crystal & symmetry & case & theory & remark & result \\
\hline
(100)-oriented tetragonal YCu₂Si₂ surface & I4/mmm & film 7.9 angstroms in thickness & r2SCAN & - & density of states within about 0.2 eV of the Fermi level 0.383 states/eV per atom \\
ZrAuCu & - & slab model of the (100) surface, ~8 Å thick, outermost Au replaced by Ag & r2SCAN & - & density of states within about 0.2 eV of the Fermi level 0.620 states/eV per atom \\
PtNiAgAl3 & P3m1 & (11-20) surface, 8.6 Å film & HSE06 & - & density of states within about 0.2 eV of the Fermi level 0.309 states/eV per atom \\
(100)-oriented orthorhombic TaMoO₄ surface & Cmmm & film 3.5 angstroms in thickness & HISS & doubtful: the k-mesh, or the interpolation on it, may be too coarse & density of states within about 0.2 eV of the Fermi level 0.049 states/eV per atom \\
cubic LaYInGa & F-43m & - & rMS-RPBEl & - & density of states within about 0.2 eV of the Fermi level 0.517 states/eV per atom; mean Fermi velocity 4.539 10⁵ m/s \\
Y4Ag2ZnAl & R-3m & (10-10) surface, 4.4 Å film & HISS & - & density of states within about 0.2 eV of the Fermi level 0.739 states/eV per atom \\
(110)-oriented tetragonal ScNiCu surface & I4mm & film 4.5 angstroms in thickness & HSE06 & doubtful & density of states within about 0.2 eV of the Fermi level 0.294 states/eV per atom \\
(001)-oriented monoclinic IrPtGe₂ surface & P2₁/m & film 18.6 angstroms in thickness & r2SCAN+SOC & - & density of states within about 0.2 eV of the Fermi level 0.283 states/eV per atom \\
monoclinic W₂ReS₄Se₂ & Cm & freestanding sheet, 1-layer & HSE06+D3(BJ) & - & density of states within about 0.2 eV of the Fermi level 0.189 states/eV per atom \\
tetragonal MnCoNi₂ & I4/mmm & - & LDA & - & density of states within about 0.2 eV of the Fermi level 1.560 states/eV per atom; mean Fermi velocity 1.834 10⁵ m/s; spin polarisation near the Fermi level 24.17 %; largest spin moment on one atom 2.308 μB \\
(100)-oriented tetragonal ErCu₂Si₂ surface & I4/mmm & film 3.9 angstroms in thickness & PBEsol & - & density of states within about 0.2 eV of the Fermi level 1.833 states/eV per atom; spin polarisation near the Fermi level -77.75 %; largest spin moment on one atom 2.472 μB \\
(110)-oriented tetragonal Ta₂Ni₃ surface & P4/nmm & film 8.9 angstroms in thickness & PBEsol & - & density of states within about 0.2 eV of the Fermi level 0.624 states/eV per atom \\